First-principles data

formula; case; method; remark; result
tetragonal (P42/nmc) ZrO2:In with In at a cation-site fraction of 6.25% and compensating V_O at an O-site fraction of 1.56%; in-plane lattice fixed to the polar phase's (111) plane at +2% biaxial strain, most stable orientation of this phase, one Zr30In2O63 special quasirandom structure; r2SCAN+rVV10; the tetragonal cell is distorted, and is tetragonal only on average; "effective coordination number of In 5.7; mean bond length of In 2.176 Å; effective coordination number of Zr 6.5; mean bond length of Zr 2.148 Å; effective coordination number of O 3.3; mean bond length of O 2.150 Å"
polar Pca2₁ phase of Hf0.5Zr0.5O2 with 6.25 cat.% In and 6.25 cat.% Ta; fully relaxed, single Hf14Zr14In2Ta2O64 SQS; r2SCAN+rVV10; -; "effective coordination number of In 6.5; mean bond length of In 2.192 Å; effective coordination number of Hf 6.7; mean bond length of Hf 2.131 Å; effective coordination number of Zr 6.7; mean bond length of Zr 2.145 Å"
anatase TiO2 with 2 In for Ti and 2 interstitial H in 8 formula units; lowest arrangement found, stress-free, space group P1; r2SCAN+rVV10; not checked against measurements; "effective coordination number of In 5.8; largest displacement of In from its ideal site 0.14 Å; largest displacement of O from its ideal site 0.98 Å; mean bond length of H 0.996 Å; shortest bond of H 0.996 Å; effective coordination number of H 1"
ZrO2 with the monoclinic P21/c structure, In acceptors on 6.25% of the cation sublattice, O-site vacancies (1.56%) providing charge compensation; fully relaxed, single Zr30In2O63 SQS; r2SCAN+rVV10; -; "effective coordination number of In 6.1; mean bond length of In 2.173 Å; effective coordination number of Zr 6.6; mean bond length of Zr 2.140 Å; effective coordination number of O 3.4; mean bond length of O 2.142 Å"
monoclinic (P21/c) Hf0.5Zr0.5O2 with In on 3.12% of the cation sites and Ta on 3.12% of the cation sites; stress-free, one quasi-random Hf15Zr15InTaO64 cell; r2SCAN+rVV10; -; "effective coordination number of In 6.6; mean bond length of In 2.193 Å; effective coordination number of Hf 6.7; mean bond length of Hf 2.128 Å; effective coordination number of Zr 6.7; mean bond length of Zr 2.139 Å"
m-phase ZrO2 (P21/c) containing indium at 12.5% and niobium at 12.5% of all cations; fully relaxed, single Zr24In4Nb4O64 SQS; r2SCAN+rVV10; -; "effective coordination number of In 6.5; mean bond length of In 2.187 Å; effective coordination number of Zr 6.7; mean bond length of Zr 2.140 Å; effective coordination number of Nb 6.4; mean bond length of Nb 2.039 Å"
tetragonal (P42/nmc) Hf0.5Zr0.5O2 with In on 12.5% of the cation sites and compensating vacancies on 3.12% of the O sites; stress-free, one quasi-random Hf14Zr14In4O62 cell; r2SCAN+rVV10; -; "effective coordination number of In 6.1; mean bond length of In 2.189 Å; effective coordination number of Hf 6.6; mean bond length of Hf 2.139 Å; effective coordination number of Zr 6.7; mean bond length of Zr 2.152 Å"
antipolar orthorhombic (Pbca) HfO2 with In on 12.5% of the cation sites and compensating vacancies on 3.12% of the O sites; stress-free, one quasi-random Hf28In4O62 cell; r2SCAN+rVV10; -; "effective coordination number of In 6.1; mean bond length of In 2.174 Å; effective coordination number of Hf 6.6; mean bond length of Hf 2.125 Å; effective coordination number of O 3.4; mean bond length of O 2.130 Å"